Computed values

WVC2 (Pmm2) (+3% (001) biaxial strain) was studied in MACE-MPA-0 (machine-learned potential), where its cell volume per atom equals 10.2 Å³ per atom.